Simulation summary

gaseous Hf(NMe2)3(NSi2H6)⁻, doublet, anion of: tris(dimethylamido)(disilylamido)hafnium | ωB97X-D3(BJ) (remark: the ion is at best metastable) | highest Hirshfeld spin population on one dimethylamido ligand: 0.09 | Hirshfeld spin population on the disilylamido ligand: 0.09